DFT results

We ran r2SCAN+rVV10 on cubic AlAs(111)A with an orthorhombic RuGa2(001) overlayer and found that its work of separation is 1.64 J/m², its shortest distance across is 2.36 Å and its interface dipole is -0.856 eV.